First-principles data

- low-density amorphous InGaZnO$_4$ (5.53 g/cm³), O atom (neighbours Ga at 1.84 Å (which has 4 O), Ga at 1.87 Å (4 O), Zn at 2.00 Å (4 O); 2.7 Å from the defect) at an O vacancy holding one H (charge -1; as H on metal; the missing O was bonded to 1 In, 1 Ga and 1 Zn; nearest metals Zn at 1.8 Å, In at 2.4 Å, Ga at 2.8 Å, In at 2.9 Å and Zn at 3.0 Å): HSE06 on r2SCAN geometries (remark: such values missed their lab check; a learned potential made the glass; metals trap two of the electrons, and in HSE06 such forms are almost never as stable as charge +1; includes a lasting rearrangement of the glass) quadrupole coupling C_Q of ¹⁷O 6.20 MHz, field-gradient asymmetry η 0.27